Computed values

The (101) face of tetragonal NbRh (P4/mmm) (6.8 Å thick layer) was studied in LDA (remark: doubtful: it includes the strain energy of another functional's geometry), where its γ_surf equals 2.64 J/m². Within r²SCAN, monoclinic PdAgO2 (C2/m) is found to have a lattice parameter along the a axis of 13.08 Å, a b-axis lattice constant of 3.031 Å and a c-axis length of 6.172 Å. trigonal Pt3Ni4Ge4 (P3m1) was studied in r²SCAN, where its near-Fermi-level density of states (DOS, window half-width ≈ 0.4 eV) equals 0.440 states/eV per atom. The (110) surface of ScCoCuIn (F-43m) (8.8 Å film) was studied in N12, where its near-Fermi-level density of states (DOS, window half-width ≈ 0.2 eV) equals 0.809 states/eV per atom and its largest on-site spin moment equals 0.001 μB.